r2SCAN meta-GGA predicts that B4BeTi (#191) has a crystallographic density Dx of 3.48 g cm⁻³, an energy relative to competing phases of 223 meV atom⁻¹ and a density of states at the Fermi level of 0.14 per eV per atom.
r2SCAN meta-GGA predicts that InLuMg (#189) has a crystallographic density Dx of 7.20 g cm⁻³, an energy relative to competing phases of -74 meV atom⁻¹, an E_coh of 3.23 eV/atom and a density of states at the Fermi level of 0.13 per eV per atom.
r2SCAN meta-GGA gives brannerite-type CdO6V2 a crystallographic density Dx of 4.80 g cm⁻³, an energy relative to competing phases of -12 meV atom⁻¹ and an E_coh of 5.35 eV/atom. In the lab, CdO6V2 (C2/m) shows a density of 4280 kg/m³.
vdW-DF-cx predicts that ZrSiS4 (C2/m) has a crystallographic density Dx of 3.03 g cm⁻³ and an energy relative to competing phases of 61 meV atom⁻¹.